* cubic potassium tantalate (KTaO3) in No. 221: DFT (r2SCAN) K0 210 GPa [experiment: bulk modulus = 230 GPa]
* tetragonal Ru2NiGeSi2 in No. 123: hybrid DFT (HSE06) K0 243 GPa